According to DFT (r2SCAN), Rb2ZnSn in Cmcm has a mean Bader basin volume (Rb) of 34.0 Å³, a mean Bader basin volume (Zn) of 34.0 Å³ and a mean Bader basin volume (Sn) of 56.2 Å³.